When one Xe atom in amorphous SiO2 (densified) (one amorphous cell, at its Si8O8 ring bottleneck, nearest atom 1.69 Å from the center in the gas-free matrix, minimum penetrant–matrix distance Xe–O 2.70 Å) is calculated with r2SCAN+rVV10 (remark: not checked against measurements; the glass is a bond-switching model), the barrier to permeation (highest point of the easiest path through the glass, relative to the free gas) is 4.09 eV, the barrier to diffusion (highest point of the easiest path through the glass, relative to the lowest site) is 3.94 eV and the zero-point correction to the barrier to permeation is 0.02 eV.